{"formula": "aqueous-phase attack of the HF₂⁻ ion that cleaves the Si–N bond of Si(NH₂)₃-NH₂ (a cluster representing silicon nitride)", "case": "associative pathway, 3 additional explicit waters, etchant concentration 1 mol/L", "xc": "r2SCAN-D4/SMD//B3LYP-D4", "remark": "this method missed its lab check; ωB97M-V's Si-N barriers are far below those from measured etch rates", "Gibbs free energy barrier at 25 °C (largest rise from the reactants or any preceding minimum) [kJ/mol]": 25.8, "decadic logarithm of the Eyring–Polanyi rate per bond in s⁻¹ at 25 °C with etchant at 1 mol dm⁻³": 8.3}
{"formula": "aqueous Zr-O scission with HF as the etching species (Zr(OH)₂F-OZr(OH)₃ cluster for ZrO₂)", "case": "3 additional explicit H₂O, etchant at 1 mol L⁻¹, path starting with binding of the new group at the metal center", "xc": "ωB97M-V/SMD//B3LYP-D4", "remark": "this method missed its lab check; includes the metal's uptake of water; the metal may hold too few waters; forms with a further bridge, which can be much lower, were left out", "ΔG_RC relative to isolated reactants (T = 25 °C) [kJ/mol]": -73.8, "G(TS1) − G(separated reactants) for Zr–F bond formation with H transfer at 25 °C [kJ/mol]": -38.1, "G(intermediate) − G(separated reactants) at 25 °C (bond intact, new non-aqua ligand on the metal) [kJ/mol]": -94.1, "free energy of the second transition state (Zr–O bond breaking) relative to the isolated reactants at 25 °C [kJ/mol]": -83.9, "Gibbs free energy change from the separated reactants to the product complex at 25 °C [kJ/mol]": -98.3}
{"formula": "monoclinic P21/c Hf₀.₅Zr₀.₅O₂", "case": "in-plane cell vectors of the polar phase's (011) plane scaled by -3% biaxial strain, own orientation of lowest energy, one special quasi-random Hf₁₆Zr₁₆O₆₄ cell", "xc": "r2SCAN+rVV10", "density ρ [g/cm³]": 7.911, "effective phonon frequency of the polar modes [cm^-1]": 335}
{"formula": "bare Mo(110) versus amorphous SiO2 with 4.1 OH per nm²", "case": "initial uptake of bis(tert-butylimido)bis(dimethylamido)molybdenum after the inhibitor bis(dimethylamino)dimethylsilane (100 Pa; a layer with a one-molecule gap in each cell wherever it stays), precursor at 10 Pa", "xc": "transition-state theory on optB88-vdW//r2SCAN+rVV10 (no better than guessing on published processes)", "remark": "r2SCAN+rVV10 missed its lab check on sticking probabilities; first steps on ideal surfaces, not a film's selectivity; one patch of a glass that a learned potential made; the slab has a lower form; this approach missed its lab check on selectivity; uptake on Mo(110) is rough; uptake on SiO2 is rough", "base-10 logarithm of the uptake rate on Mo(110) relative to SiO₂ at 150 °C": 2.4}
{"formula": "non-polar orthorhombic (Pbcn) Hf0.5Zr0.5O2 with Gd on 3.12% of the cation sites and Ta on 3.12% of the cation sites", "case": "stress-free, one quasi-random Hf15Zr15GdTaO64 cell", "xc": "r²SCAN", "remark": "not checked against measurements", "ΔE relative to the polar Pca2_1 phase [meV per formula unit]": 40.0}
{"formula": "cubic CoSi", "sg": "P2₁3, #198", "case": "O bound to the Co vacancy, 2 Si and 1 Co around O, counting Co vacancy formation relative to pure Co, O supplied by H₂O with loss of H₂", "xc": "RPBE on rescaled r2SCAN geometries", "remark": "not checked against measurements", "dissolution energy neglecting zero-point vibrations [eV]": 3.61, "E_sol incl. r2SCAN ZPE [eV]": 3.41}
{"formula": "CH₃CH₂OH* → CH₂CH₂OH* + H* on ethylbenzene-precovered Ru(0001) (1.3 molecules/nm²)", "case": "1.59 nm² cell, PhEt: ethylbenzene", "xc": "rev-vdW-DF2", "stretched C-H bond length in the TS geometry (bond breaking) [Å]": 1.50, "magnitude of the TS imaginary frequency with the slab atoms held fixed [cm^-1]": 955, "net atomic Bader charges summed over the adsorbate in the transition state [e]": -0.19, "E_ZPE(TS) − E_ZPE(IS) [eV]": -0.16}
{"formula": "Cu at the Rh(111)/α-quartz SiO₂(0001) coincidence interface with O-terminated SiO₂", "case": "0.81 nm² of interface per solute atom, surface cell ratio 13:4, relative rotation 13.9°, residual SiO₂ strain -1.5% / -1.5%", "xc": "RPBE", "remark": "not checked against measurements; an idealized interface, with no sites tried inside the SiO2", "segregation energy at the preferred site with respect to the substitutional position in bulk Rh (negative = exothermic) [eV]": -0.63}
{"formula": "InGaZnO₄ (amorphous, quench rate = 270 K/ps)", "case": "In atom (with a share of the trapped electrons; neighbours O at 2.09, 2.13 and 2.36 Å; nearest metal In at 2.74 Å; 2.5 Å from the defect) at an O vacancy holding one H (charge -1; as H on metal; the missing O was bonded to 2 In and 2 Zn; nearest metals Zn at 1.9 Å, In at 2.0 Å, In at 2.5 Å, Zn at 2.8 Å and In at 3.5 Å)", "xc": "r²SCAN", "remark": "not checked against measurements; a learned potential made the glass; metals trap two of the electrons, and in HSE06 such forms are almost never as stable as charge +1; includes a lasting rearrangement of the glass; without the cell's charged background, about 0.2 eV higher per unit of positive charge; with the core hole its sign may differ", "initial-state In 1s binding energy relative to the average for indium in the defect-free film [eV]": 0.40, "ΔE_B(In 1s, initial state) with respect to the same site in the defect-free cell [eV]": -0.08}
{"formula": "the aqueous cleavage of the Si-N bond of Si(CH3)(NH2)2-NHSiH3 (a cluster model of SiCN) by OH⁻", "case": "3 further explicit waters, etchant at 1 mol/L, associative path", "xc": "LC-ωPBE-D3(BJ)/SMD//B3LYP-D4", "remark": "this method missed its lab check", "ΔG_RC relative to isolated reactants (T = 25 °C) [kJ/mol]": 30.8, "relative Gibbs energy of TS1 (Si-O formation, 25 °C, separated reactants taken as zero) [kJ/mol]": 70.1, "ΔG(separated reactants → intermediate adduct) at 25 °C [kJ/mol]": 61.4, "free-energy change from the separated reactants to the second transition state (Si–N bond scission accompanied by hydrogen transfer) at 25 °C [kJ/mol]": 75.1, "Gibbs free energy change from the separated reactants to the product complex at 25 °C [kJ/mol]": -16.0}
{"formula": "rutile-type OsO₂", "case": "r2SCAN-optimized geometry", "xc": "LAK + Boltzmann transport with a constant relaxation time", "remark": "the same calculation in r2SCAN missed its lab check on Hall coefficients for a constant mean free path; a component's sign depends on the scattering that is assumed", "ordinary Hall coefficient R_0 at 295 K in a weak field parallel to a (negative for electron-like carriers) [×10⁻¹⁰ m³/C]": 3.19, "low-field ordinary Hall coefficient R_H at 295 K for B ∥ c [×10⁻¹⁰ m³/C]": -1.92, "295 K ordinary Hall coeff. (low field, avg. over directions, − for electrons, + for holes) [×10⁻¹⁰ m³/C]": 1.49}
{"formula": "gaseous Hf(MeCp)(NMe2)2⁻", "case": "anion of: bis(dimethylamido)(methylcyclopentadienyl)hafnium", "xc": "ωB97M-V//ωB97X-D3(BJ)", "remark": "more diffuse functions might bind the anion more", "2S+1 (ground state)": 1}
{"formula": "gas-phase reaction Zr(OMe)3(OiPr) → Zr(OMe)2(OiPr) + OMe", "xc": "ωB97M-V//PBE0-D3(BJ)", "remark": "not checked against measurements", "bond dissociation enthalpy (BDE) at 298 K [kJ/mol]": 465.3, "reaction free energy at 298 K and 1 bar [kJ/mol]": 412, "reaction free energy at 500 K and 1 bar [kJ/mol]": 372, "reaction free energy at 700 K and 1 bar [kJ/mol]": 331}
{"formula": "zero-bias junction of w-Al₀.₆₇Sc₀.₃₃N(0001) with Al-terminated IrAl(001) on both sides", "case": "8 cation monolayers, alloy ordered with zigzag chains of the minor cation, misfit taken up by straining the CsCl-type IrAl, atomically abrupt interfaces, no domain walls", "xc": "r2SCAN+rVV10", "remark": "the same calculation in HSE06 missed its lab check; the electrode is strained by up to 5.7%", "n-type SBH (polarization away from the interface) [eV]": 0.35, "electron barrier Φ_e at the interface with positive bound polarization charge [eV]": 1.59, "hole SBH at the interface on the tail side of the polarization vector [eV]": 3.09, "hole Schottky barrier height with polarization pointing toward the interface [eV]": 1.85}
{"formula": "C40 NbSi2", "sg": "P6222", "case": "(0001) top surface, current in that plane and perpendicular to [11-20], single crystal with fully diffuse surfaces", "xc": "r2SCAN + a Boltzmann size-effect model", "remark": "not checked against measurements; its bulk resistivity comes from a calculation that missed its lab check", "ρ_film (5 nm, 295 K) [micro-ohm cm]": 53.8, "ρ_film (10 nm, 295 K) [micro-ohm cm]": 46.9, "ρ_film (20 nm, 295 K) [micro-ohm cm]": 43.3}
{"formula": "Ga₂O₃ (amorphous)", "case": "Ga atom (bonded to 4 O; to 5 O without the defect; 1.93 Å from the defect) at an O vacancy (charge 0; the missing O was bonded to 3 Ga; nearest metals Ga at 1.3 Å, Ga at 1.8 Å, Ga at 1.9 Å, Ga at 3.2 Å and Ga at 3.4 Å)", "xc": "r²SCAN", "remark": "not checked against measurements; a learned potential made the glass; includes a lasting rearrangement of the glass; with the core hole its sign may differ", "initial-state Ga 1s binding energy relative to the average for gallium in the defect-free film [eV]": 0.43, "ΔE_B(Ga 1s, initial state) with respect to the same site in the defect-free cell [eV]": 0.52}
{"formula": "pristine (100) surface of TiN", "case": "MoOCl4 adsorbed on a full inhibitor layer of butylphosphonic acid (bound by BuPO3H2 → PC4H10O3* + ½ H2; 5.6 per nm²), less one molecule per cell,, cell footprint 1.78 nm²", "xc": "transition-state theory on optB88-vdW//r2SCAN+rVV10", "remark": "not checked against measurements; each molecule is taken to wait as the bound ion; the adsorbed precursor is ionized, so this holds only at about one per cell; with estimated vibrations", "Arrhenius parameter E_a of molecular desorption at 400 °C [eV]": 1.65, "log10 k_des (k_des in s⁻¹) for desorption of the intact molecule at 250 °C": 0.6, "log10 k_des (k_des in s⁻¹) for desorption of the intact molecule at 400 °C": 4.2, "log10 k_des (k_des in s⁻¹) for desorption of the intact molecule at 550 °C": 6.4}
{"formula": "o-HfO₂", "sg": "Pca2₁, #29", "case": "oxygen self-interstitial, charge -1, spin 1/2, about C1 symmetry, nucleus: O with 3 Hf at 2.05 to 2.14 Å, 2.48 Å from the atom with the most spin", "xc": "DD-PBE0 on HSE06 geometries", "remark": "this charge is never the stable one; the electron may be partly the host's own", "¹⁷O Fermi contact term [MHz]": -5.92, "anisotropic part b of the ¹⁷O hyperfine interaction (A∥ = a_iso + 2b) [MHz]": -5.33, "nuclear quadrupole coupling constant of ¹⁷O [MHz]": 1.98, "integrated spin magnetization in the atom's Voronoi volume [electrons]": 0.029}
{"formula": "AlMe2Cl adsorbed on fluorinated bixbyite In2O3(111), with 10.1 F per nm²", "case": "molecular adsorption, coverage 0.56 nm⁻²", "xc": "r2SCAN+rVV10", "remark": "one of several forms of this termination; a bond of the surface opens", "Bader charge on the adsorbate (net, positive for electron loss) [e]": 0.21, "shift in the local vacuum level above the surface upon adsorption [eV]": -0.11}
{"formula": "the reaction Ir(CH2CCH2)* → Ir* + CH2CCH2* on Ir(211)", "xc": "rev-vdW-DF2", "remark": "this method puts whole depositions too far uphill", "Δ_rE for separately adsorbed species [eV]": 0.11}
{"formula": "H-covered Si(001)-2×1", "case": "reaction SnH4(g) + H* → SnH3* + H2(g) (exchange with a surface group; the molecule's Sn atom gives one of its own H atoms to the leaving group, and takes the surface's) at a surface Si atom, cell cross-section 2.36 nm² parallel to the surface", "xc": "transition-state theory on HSE06-D3(BJ)//r2SCAN+rVV10", "remark": "not checked against measurements", "log10 of the rate in s⁻¹ per unoccupied site for gas-phase reactant at 1 Torr crossing the barrier at 400 °C": -8.5, "log10 of the rate in s⁻¹ per unoccupied site for gas-phase reactant at 1 Torr crossing the barrier at 600 °C": -5.4, "log10 of the rate in s⁻¹ per unoccupied site for gas-phase reactant at 1 Torr crossing the barrier at 800 °C": -3.4, "log10 of the rate in s⁻¹ per unoccupied site for gas-phase reactant at 1 Torr crossing the barrier at 1000 °C": -1.9, "log10 of the rate constant in s⁻¹ from the adsorbed state at 400 °C": -1.3, "log10 of the rate constant in s⁻¹ from the adsorbed state at 600 °C": 2.3}
{"formula": "gaseous Mo(CO)2(N2)⁺", "case": "quartet, cation of: dicarbonyl(dinitrogen)molybdenum", "xc": "r2SCAN-D4//ωB97X-D3(BJ)", "remark": "a ground state's spin is unsure", "electronic energy difference E(doublet) − E(quartet) [eV]": -0.04}
{"formula": "tetragonal V₃P", "sg": "P4₂/n, #86", "xc": "rev-vdW-DF2", "remark": "not checked against measurements", "E_f (from solid V and black phosphorus) [eV/atom]": -0.67}
{"formula": "amorphous SiO2 on amorphous InGaZnO4 (model 2)", "case": "mean line of the regular O atoms inside the amorphous SiO2 in a stack", "xc": "HSE06 ΔSCF", "remark": "one small model of the interface; includes this model's interface dipole", "oxygen 1s binding energy minus its average over the interior of the amorphous InGaZnO₄ layer [eV]": 1.82}
{"formula": "antipolar Pbca phase of HfO₂ with Sr substituted on 3.12% of the cation sites and 1.56% of the O sites vacant for charge compensation", "case": "zero stress, one Hf₃₁SrO₆₃ special quasirandom structure (SQS)", "xc": "r²SCAN", "remark": "not checked against measurements", "ΔE relative to the polar Pca2_1 phase [meV per formula unit]": -16.7}
{"formula": "cubic Li₂AgIn", "sg": "F4̄3m, #216", "case": "r2SCAN-optimized geometry", "xc": "PBEsol + Boltzmann transport with a constant mean free path", "remark": "not checked against measurements", "three-axis average of the transverse orbital MR at a field-mean free path product of 100 T nm [%]": 0.46, "three-axis average of the transverse orbital MR at a field-mean free path product of 1000 T nm [%]": 18, "three-axis-averaged longitudinal orbital magnetoresistance at Bλ = 100 T·nm [%]": 0.31, "three-axis-averaged longitudinal orbital magnetoresistance at Bλ = 1000 T·nm [%]": 9.6}
{"formula": "gas-phase dissociative ionization e⁻ + LaCl2(NMe2) → LaCl2⁺ + NMe2 + 2 e⁻", "xc": "ωB97M-V//ωB97X-D3(BJ)", "remark": "not checked against measurements", "thermodynamic threshold (T = 0 K) [eV]": 9.63}
{"formula": "Si₃N₄ on (111)-oriented Si", "case": "mean line of the regular Si atoms inside the Si in a stack", "xc": "PBEsol ΔSCF on HSE06 geometries", "remark": "one small model of the interface", "BE(Si 2p) from the valence-band edge E_V of Si after calibration against a single measured line [eV]": 99.62}
{"formula": "Si–O bond cleavage in Si(OH)₂F-OSi(OH)₃ (a cluster model of SiO₂) by HF together with H₃O⁺ in aqueous solution", "case": "extra explicit H2O: 3, etchant: 1 mol/L, preassociated, mechanism: associative", "xc": "ωB97M-V/SMD//B3LYP-D4", "remark": "this method missed its lab check", "electronic energy of the entrance-channel complex relative to the separated-reactant asymptote [kJ/mol]": -64.6, "electronic energy of the first saddle point (Si–F bond making with H transfer) relative to the separated-reactant asymptote [kJ/mol]": -37.4, "electronic energy of intermediate 1 (adduct) referenced to the infinitely separated reactants [kJ/mol]": -59.0, "ΔE(TS2, H transfer) relative to separated reactants [kJ/mol]": -49.4, "electronic energy of the addition intermediate Int2 relative to the separated-reactant asymptote [kJ/mol]": -54.5, "ΔE_el of the Si–O bond-breaking transition state TS3 vs. separated reactants [kJ/mol]": -45.7}
{"formula": "third transition state for Si–N bond breaking in silicon nitride wet etching by aqueous OH⁻ (cluster model Si(NHSiH₃)₂(NH₂)-NH₂)", "case": "3 further explicit waters, etchant at 1 mol/L, associative path; at this point: Si-N breaks", "xc": "B3LYP-D4/C-PCM", "length of the Si–N bond to the leaving group [Å]": 2.374, "modulus of the imaginary frequency ω_i [cm^-1]": 82}
{"formula": "L21 ScNi₂In", "case": "Fuchs–Sondheimer p = 0, no grain-boundary scattering, averaged over orientations", "xc": "r2SCAN + SOC + a Boltzmann size-effect model", "remark": "not checked against measurements; its bulk resistivity comes from a calculation that missed its lab check", "ρ_film (5 nm, 295 K) [micro-ohm cm]": 24.6, "ρ_film (10 nm, 295 K) [micro-ohm cm]": 19.6, "ρ_film (20 nm, 295 K) [micro-ohm cm]": 17.1, "ρ_film (50 nm, 295 K) [micro-ohm cm]": 15.7}
{"formula": "reaction Rh(cod)* → Rh(cyclo[CCH2CH2CHCHCH2CH2CH])* + H* on Rh(211)", "case": "cod: 1,5-cyclooctadiene", "xc": "harmonic transition-state theory on r2SCAN+rVV10//rev-vdW-DF2", "remark": "the same calculation in rev-vdW-DF2 missed its lab check on barriers; the slab's lower magnetic state isn't used", "log10 of the rate constant of the forward reaction in s⁻¹ at 200 °C": 11.6, "log10 of the rate constant of the forward reaction in s⁻¹ at 300 °C": 11.8, "log10 of the rate constant of the forward reaction in s⁻¹ at 400 °C": 11.9, "lg(k_rev/s⁻¹) at 300 °C, site-normalised, unit coverages": 8.6}